Calculated properties

Compound	Symmetry	Method	Result
orthorhombic FrAmNb2O7	Pmc21, No. 26	r2SCAN	main component Vzz of the EFG tensor at Fr 3.00 ×10²¹ V/m²; EFG asymmetry parameter η at the Fr site 0.02; main component Vzz of the EFG tensor at Nb -4.16 ×10²¹ V/m²; EFG asymmetry parameter η at the Nb site 0.40; magnitude of the Nb quadrupole coupling constant 32.2 MHz; highest Nb NQR frequency 5.29 MHz
hexagonal Y3Mg3RhZn2	P-62m, No. 189	r2SCAN	main component Vzz of the EFG tensor at Zn -1.23 ×10²¹ V/m²; EFG asymmetry parameter η at the Zn site 0.00; magnitude of the Zn quadrupole coupling constant 3.64 MHz; highest Zn NQR frequency 1.09 MHz